First-principles data

Bi2As2Se4TeS (space group P2/m) was studied in MACE-MPA-0+D3(BJ) (machine-learned potential), where its volume equals 27 Å³ per atom.
Ba3Pd2Ag7 (space group C2/m) was studied in PBEsol, where its lattice constant a equals 9.895 Å, its lattice constant b equals 5.713 Å and its lattice constant c equals 9.993 Å.
Ga substituting for Sn in Sr2Ni4SnAs3 (space group P-4m2) (1 in 4) was studied in SevenNet-l3i5 (machine-learned potential), where its substitution energy equals -0.4 eV.
Within SevenNet-0 (machine-learned potential), Ca2Co2BC (space group Imma) is found to have a shear modulus (Hill average) of 23.27 GPa, a Young's modulus (Hill average) of 60.04 GPa, a highest zone-centre vibration of the computed cell of 582.2 cm⁻¹, an energy of mixing from CaCoC and CaCoB in the P4/nmm structure of -4.222 meV/atom, a Poisson's ratio (Hill average) of 0.290 and a longitudinal speed of sound in a polycrystal of 4.697 km/s.
Within r2SCAN+D3(BJ), F-site O (site 4 of 6) in Ta2AgF12 (space group P-1) (sublattice concentration 1/24) is found to have a density of states within about 0.4 eV of the Fermi level of 0.118 states/eV per atom.
Within PBEsol, the (100) surface of Ta2Ru5As (space group Pbam) (13.5 Å film) is found to have a density of states within about 0.2 eV of the Fermi level of 0.632 states/eV per atom.
Within HSE06, S-site Sb (site 1 of 3) in Cu3PS4 (space group Pmn21) (sublattice concentration 1/16) is found to have a computed gap between filled and empty levels of 0.615 eV, a net spin moment of the cell of 1 μB and a largest spin moment on one atom of 0.214 μB.
Within HSE12s, Rh-site Ir (site 1 of 5) in Rh12CoNi3 (space group P4/mmm) (doped with 8.33% iridium) is found to have a density of states within about 0.4 eV of the Fermi level of 0.597 states/eV per atom, a spin polarisation near the Fermi level of -28.27 % and a largest spin moment on one atom of 2.626 μB.